Computed values

| formula | case | theory | mean bond distance of Hf to its bonded neighbours [Å] |
|---|---|---|---|
| P42/nmc-phase Hf0.5Zr0.5O2 (tetragonal) | coherent with the (101) plane of the polar phase at -2% biaxial strain, in its own most stable orientation, one SQS supercell (Hf16Zr16O64) | r²SCAN+rVV10 | 2.126 |